Calculated properties

Mn₆GaC (space group #148) by r2SCAN meta-GGA → largest spin moment within a sphere 3.00 μB
Sc6C2AsS3 (space group C2/m) by r2SCAN meta-GGA → mean Bader charge (Sc) 1.73 e, mean Bader charge (C) -2.21 e, mean Bader charge (As) -1.67 e, mean Bader charge (S) -1.44 e
IrCuZn₃ (space group #12) by r2SCAN meta-GGA → colour CIELAB (L*) 79, colour CIELAB (a*) 0.00, colour CIELAB (b*) 4, colour CIELAB (C*) 4
La₄ZnGa₂ (space group #166) by r2SCAN meta-GGA → field gradient Vzz (Zn) -0.53 ×10²¹ V/m², field gradient's asymmetry (Zn) 0.00, quadrupole coupling size (Zn) 1.57 MHz, highest NQR line (Zn) 0.471 MHz, field gradient Vzz (Ga) -0.15 ×10²¹ V/m², field gradient's asymmetry (Ga) 0.00
Rb₂CaCeSe₄ (space group #10) by r2SCAN+rVV10 → electrons per atom (filled shells, Rb 4p) 6.0, band centre from the valence band top (filled shells, Rb 4p) -10.31 eV, electrons per atom (filled shells, Ce 5d) 2.1, electrons per atom (filled shells, Ce 4f) 1.0, band centre from the valence band top (filled shells, Ce 4f) -0.64 eV, electrons per atom (filled shells, Se 4p) 4.9
K₂CaCd₂S₄ (space group #12) by r2SCAN+rVV10 → mean electron effective mass 0.32 m_e
Sr₂AsI (space group #166) by r2SCAN+rVV10 → mean electron effective mass 0.42 m_e
C₉H₁₉O₅P (space group #2) by r2SCAN+rVV10 → formation energy -0.50 eV/atom